compound & space group & theory & ΔH$_{f}$ [eV per atom] \\
\hline
Sn3SiC2 & P3m1 & rVV10 & 0.43 \\
Al$_{6}$S$_{7}$ & P2$_{1}$/m, No. 11 & MACE-MPA-0 (machine-learned potential) & -0.81 \\